Simulation summary

## GeC (P2/m)
rVV10 results
calculated HOMO-LUMO energy gap ΔEHL: 0.000 eV